{"compound": "C15H10Cl2N2O2", "space_group": "P-1", "method": "hybrid DFT (HSE06)", "computed direct band gap [eV]": 2.80, "computed fundamental gap including spin–orbit effects [eV]": 2.80}
{"compound": "MnPd₁₄Cu", "space_group": "#123", "method": "DFT (r2SCAN)", "magnetic moment at the Mn site [μB]": 4.17, "magnetic moment at the Cu site [μB]": 0.04}
{"compound": "HgPu₂Br₆", "space_group": "#12", "method": "r²SCAN+rVV10", "ΔHf [eV per atom]": -1.60}
{"compound": "ScZrIn₂", "space_group": "#123", "method": "DFT (r2SCAN)", "unscreened intraband plasma energy [eV]": 4.29, "lowest unscreened intraband plasma energy over electric-field directions [eV]": 3.52, "lowest plasmon energy [eV]": 13.81, "absorptance averaged over the solar spectrum in the opaque limit [%]": 48, "luminous transmittance of a 10 nm thick film [%]": 26, "bandwidth of hyperbolic dispersion [eV]": 0.00}
{"compound": "LaMnNiC2", "space_group": "I-4m2", "method": "DFT (r2SCAN)", "main component Vzz of the EFG tensor at La [×10²¹ V/m²]": -18.0, "asymmetry parameter of the electric field gradient at La": 0.00, "absolute value of the nuclear quadrupole coupling constant of lanthanum [MHz]": 89.5, "highest nuclear quadrupole resonance frequency of lanthanum [MHz]": 19.2, "main component Vzz of the EFG tensor at Mn [×10²¹ V/m²]": 1.71, "asymmetry parameter of the electric field gradient at Mn": 0.00}
{"compound": "MgZrCu₄", "space_group": "#216", "method": "DFT (r2SCAN)", "modulus of elasticity in shear [GPa]": 61.3, "Young's modulus [GPa]": 159, "Poisson's ratio ν": 0.29, "mass density [g cm⁻³]": 7.15, "hydrostatic bulk modulus [GPa]": 128, "universal elastic anisotropy (AU)": 0.23}
{"compound": "C₃H₆KNO₅", "space_group": "#14", "method": "r²SCAN+rVV10 shifted to the HSE06 gap", "index of refraction at 589 nm for light polarized 11° from the c-axis": 1.55, "RI at 589 nm (along b)": 1.59, "refractive index at 589 nm in a direction 26° from the a axis": 1.63}
{"compound": "Rh2MnAl", "space_group": "Fm-3m", "method": "DFT (r2SCAN)", "N(EF) [per eV per atom]": 0.47}
{"compound": "C₁₁H₉NO₂Se", "space_group": "#2", "method": "r²SCAN+rVV10", "electron DOS effective mass [m_e]": 7.7, "effective conduction band density of states (300 K) [cm^-3]": 5.4e+20, "gap to the next-higher conduction band [eV]": 0.04, "effective mass of a hole (m*h) [m_e]": 4.7, "density-of-states mass md* for holes [m_e]": 7.4, "effective density of states in the valence band at 300 K [cm^-3]": 5e+20}
{"compound": "Ba3SnNb2O9", "space_group": "P-3m1", "method": "DFT (r2SCAN)", "Bader partial charge averaged over Ba sites [e]": 1.60, "Bader partial charge averaged over Sn sites [e]": 1.50, "Bader partial charge averaged over Nb sites [e]": 2.79, "Bader partial charge averaged over O sites [e]": -1.32}
{"compound": "B19 MoRh", "method": "DFT (r2SCAN)", "interband ε2 averaged over 800–2500 nm": 33}
{"compound": "MnAlTe4", "space_group": "P2/m", "method": "r²SCAN+rVV10", "absolute value of the nuclear quadrupole coupling constant of aluminum [MHz]": 1.30, "highest nuclear quadrupole resonance frequency of aluminum [MHz]": 0.379}